Crystal & Case & Functional & Remark & Isotropic hyperfine interaction parameter for tantalum-181 [MHz] \\
\hline
baddeleyite (zirconium dioxide) & Ga-Ta pair ($\mathrm{Ga_{Zr}}$–$\mathrm{Ta_{Zr}}$), charge +1, spin 1/2, about C1 symmetry, nucleus: Ta with 7 O at 1.95 to 2.26 Å, part of the defect, 4.1 Å from the atom with the most spin & PBEsol on HSE06 geometries & transition-metal guests' couplings missed their lab check; a lower, rearranged state exists; the PAW potential made test molecules' isotropic parts too large; the isotropic part lacks core polarization & -0.92 \\